DFT results

[r2SCAN meta-GGA] TaCo3Ga2 (space group P-3m1): Fermi-level DOS including spin-orbit effects = 0.21 per eV per atom
[r2SCAN meta-GGA] Ba₂Zn₆Sn₃ (space group P6̄2m, no. 189): Fermi-level DOS including spin-orbit effects = 0.24 per eV per atom
[r2SCAN meta-GGA] CaCo₄Sn₁₂ (space group Im3̄, no. 204): Fermi-level DOS including spin-orbit effects = 0.54 per eV per atom
[r2SCAN meta-GGA] Pt3CuAu2 (space group P-3m1): Fermi-level DOS including spin-orbit effects = 0.48 per eV per atom
[r2SCAN meta-GGA] Rb3Au7 (space group Cmmm): Fermi-level DOS including spin-orbit effects = 0.21 per eV per atom
[r2SCAN meta-GGA] Sc6Cu2Sn (space group Immm): Fermi-level DOS including spin-orbit effects = 0.73 per eV per atom
[r2SCAN meta-GGA] Mn2Co2IrPtAl2 (space group P-4m2): Fermi-level DOS including spin-orbit effects = 0.30 per eV per atom, spin-orbit-corrected cohesive energy E_coh = 4.95 eV/atom
[r2SCAN meta-GGA] Y₆Cu₂Au (space group Immm, no. 71): Fermi-level DOS including spin-orbit effects = 0.82 per eV per atom
[r²SCAN+rVV10] La₄YTe₅ (space group I4/mmm, no. 139): Fermi-level DOS including spin-orbit effects = 0.64 per eV per atom
[r2SCAN meta-GGA] UFe₆Ga₆ (space group Immm, no. 71): Fermi-level DOS including spin-orbit effects = 0.64 per eV per atom
[r²SCAN+rVV10] Ag₂AuSbTe₄ (space group P2/m, no. 10): Fermi-level DOS including spin-orbit effects = 0.35 per eV per atom
[r2SCAN meta-GGA] MgTa₃S₆ (space group P6₃22, no. 182): Fermi-level DOS including spin-orbit effects = 0.30 per eV per atom, spin-orbit-corrected cohesive energy E_coh = 5.56 eV/atom
[r2SCAN meta-GGA] Mg₁₂In₃Bi (space group P4/mmm, no. 123): Fermi-level DOS including spin-orbit effects = 0.43 per eV per atom
[r²SCAN+rVV10] BaPdPtSb2 (space group I4/mmm): Fermi-level DOS including spin-orbit effects = 0.36 per eV per atom
[r2SCAN meta-GGA] Sc₁₁Ir₄Al₉ (space group Cmmm, no. 65): Fermi-level DOS including spin-orbit effects = 0.43 per eV per atom, spin-orbit-corrected cohesive energy E_coh = 4.97 eV/atom
[r2SCAN meta-GGA] Ti₃NiIr₂Ga₃ (space group P6̄2m, no. 189): Fermi-level DOS including spin-orbit effects = 0.18 per eV per atom